DFT (PBEsol) run on LaSr (space group P-6m2) finished: elastic modulus C13 = 8.33 GPa, elastic modulus C33 = 42.63 GPa, elastic modulus C44 = 10.74 GPa, free-carrier plasma energy averaged over all directions = 2.761 eV, Drude plasma frequency for light polarized in the basal plane = 2.635 eV, ω_p ∥ c = 2.998 eV
vdW-DF-cx run on copper germanide (space group I4/mmm) finished: theoretical electronic band gap = 0.00 eV
r²SCAN+D3(BJ)-ATM run on SrCaHf2N4 (space group P4mm) finished: formation energy from the elements = -1.65 eV per atom
HSE06 hybrid DFT run on Co2GaY3 (space group P4/mmm), biaxial ε_∥ = -1.5%, (001) plane finished: electronic DOS in a window of about ±0.2 eV centered on the Fermi energy = 0.402 states/eV per atom, spin polarization around the Fermi energy = 5.66 %, largest atomic spin magnetic moment = 1.665 μ_B, strain energy per atom = 4.275 meV per atom, average of the two in-plane principal stresses (tension taken as positive) = -2.009 GPa
PET-OMAD-S (machine-learned potential) run on AuGaS2 (space group R-3m) finished: volume = 19.7 Å³ per atom
HSE06 hybrid DFT run on LiBeP (space group F-43m) finished: theoretical electronic band gap = 1.85 eV
DFT (PBEsol) run on AsHg3In3P2Se3 (space group Cm) finished: compression modulus = 57 GPa
r2SCAN meta-GGA run on IrNiPb4 (space group P4/mmm) finished: lowest zone-center optical phonon frequency (negative if imaginary) = 32.05 1/cm
optB86b-vdW+U run on Sn6SiO8 (space group F-43m) finished: electron effective mass = 0.46 m_e
SevenNet-l3i5 (machine-learned potential) run on NiPdV4 (space group Cmmm), biaxial ε_∥ = +3%, (001) plane finished: strain energy per atom = 9.137 meV per atom, average of the two in-plane principal stresses (tension taken as positive) = 3.775 GPa
HSE06 hybrid DFT run on mercury peroxide (space group Pa-3), pressure: 15 GPa (remark: without LO-TO splitting) finished: ω_max(Γ) = 980 1/cm
WC run on Hf2InMo (space group P4/mmm) finished: volume = 19.6 Å³ per atom
r2SCAN meta-GGA run on Li2NaP2Y (space group P-3m1) finished: formation energy from the elements = -1.08 eV per atom
DFT (PBEsol) run on Al6CoPd4Ru (space group I4/mmm) finished: formation energy from the elements = -0.82 eV per atom
DFT (PBEsol) run on Ag2GaSScSe3 (space group P1) finished: theoretical smallest direct gap = 1.513 eV
DFT (PBEsol) run on Al6Si5 (space group R-3c), -2.4% biaxial strain in the (0001) plane finished: volume = 18.4 Å³ per atom